Simulation summary

Calculations on Ni9Fe2Si [P4/mmm, No. 123] with WC yield a net magnetization of 0.8 μB per atom.
With GW (G0W0@r²SCAN), we obtain for K4Cu2PSb [Amm2] a calculated Eg^dir of 2.030 eV.
With GW (G0W0@PBEsol), we obtain for rhombohedral S (ε_biax = -2.25% in the (11-20) plane) an optical absorption threshold at 10 per micron of 4.534 eV, a reflectance at 589 nm of 16.80 %, a real refractive index (589 nm) of 2.389, an extinction coefficient at 589 nm of 0.000, a real refractive index (193 nm) of 2.229 and an extinction coefficient at 193 nm of 1.510. In the lab, unstrained S (Fddd) shows a refractive index of 2.038 (native sulphur).
Calculations on CuP2CrSe6 [C2] with vdW-DF yield a maximum site-projected spin moment of 3.128 μB.
With AM05, we obtain for AlAsSSe3 [P1, No. 1] (uniaxial strain ε = -0.8% along [010]) a calculated electronic band gap of 1.0 eV.
Calculations on Tl2SiS3 [C2/m, No. 12] with SG4 yield a volume per atom of 25 Å3/atom.
With HSE06, we obtain for Al3Zn2 [P-3m1, No. 164] (in the Au2Al3 lattice) (remark: doubtful) a DOS within ~0.2 eV of EF of 0.381 states/eV per atom.
With MACE-MPA-0 (machine-learned potential), we obtain for Li2BaGeSTeSe2 [Cm] (remark: without LO-TO splitting) a maximum zone-center phonon frequency (no LO-TO splitting) of 338 cm⁻¹.
Calculations on ordered Y3Sc0.5Al0.5N4 [P2/m, No. 10] with PET-OMAD-S (machine-learned potential) yield a formation energy from the elements of -1.7 eV atom⁻¹.
Calculations on CdI2-type PdTe2 ((10-10) in-plane biaxial strain of +3%, no out-of-plane cell relaxation) with r²SCAN+SOC yield a calculated electronic band gap of 0.0 eV. Measurements on unstrained PdTe2 (C6, P-3m1) find a band gap of 0 eV (a metal, no gap).
Calculations on La6O6SeS2 [P-31m, No. 162] with MACE-MPA-0 (machine-learned potential) yield a lowest zone-center optical phonon frequency (negative if imaginary) of 86.52 cm⁻¹.
Calculations on CuNi2Co7 [P3m1, No. 156] (-3.6% axial strain along [0001] at fixed cross-section) with r2SCAN yield a DOS within ~0.2 eV of EF of 0.665 states/eV per atom, a spin polarisation of the electronic states near the Fermi level of -61.16 %, a maximum site-projected spin moment of 1.836 μB, an elastic strain energy of 18.78 meV/atom and a uniaxial stress σ (positive in tension) of -15.88 GPa.
With rev-vdW-DF2, we obtain for ZrVS2Se2 [P-3m1, No. 164] (pressure: 3 GPa) a maximum site-projected spin moment of 0.947 μB.
Calculations on HfZrC2 [P3m1] with WC (remark: doubtful: it includes the strain energy of another functional's geometry) yield a formation energy from the elements of -0.9 eV atom⁻¹.
Calculations on LiAgAl2Se4 [I-4] with r2SCAN yield a formation energy from the elements of -1.0 eV atom⁻¹.
With B1WC, we obtain for C16H14IN3S2 [P1, No. 1] (pressure: 6 GPa) a calculated Eg^dir of 3.438 eV.
With SevenNet-l3i5+D3(BJ) (machine-learned potential), we obtain for nevskite (BiSe) [P-3m1, No. 164] (uniaxial strain ε = +1.5% along [1-100]) an elastic strain energy of 0.627 meV/atom and a uniaxial stress σ (positive in tension) of 0.471 GPa.
Calculations on MgCuP [P4/nmm] with HSE12 yield a calculated electronic band gap of 0.9 eV.
Calculations on Ga3PdCa3Ge2 [P-62m, No. 189] (ε_biax = +3% in the (0001) plane) with r2SCAN yield a length of lattice vector a of 7.175 angstrom, a unit-cell parameter c of 4.278 angstrom, a mass density of 5.059 g cm⁻³, an average nearest-neighbor distance ⟨dNN⟩ of 2.838 angstrom, a shortest Ca–neighbor distance in the first coordination shell of 3.010 angstrom and a longest center-to-vertex distance in the Ca coordination polyhedron of 3.724 angstrom.
With MACE-MPA-0 (machine-learned potential), we obtain for Pt6NiCo [I4/mmm, No. 139] a lowest zone-center optical phonon frequency (negative if imaginary) of 75.75 cm⁻¹.
Calculations on Lu6Zn4CdSi [Cmmm] (on the lattice of Sc6Zn4CdSi) with vdW-DF-cx yield a DOS within ~0.4 eV of EF of 0.645 states/eV per atom.
Calculations on Ga3Mg3Si2SbO14 [P321, No. 150] with MACE-MPA-0+D3(BJ) (machine-learned potential) yield a volume per atom of 11 Å3/atom.
Calculations on HgTlBr3 [Pm-3m, No. 221] with optB88-vdW yield a DOS within ~0.2 eV of EF of 0.151 states/eV per atom.
With DD-PBE0, we obtain for NbTaZnBa3O9 [P3m1, No. 156] (in the Sr3ZnTaNbO9 lattice) a calculated electronic band gap of 5.0 eV.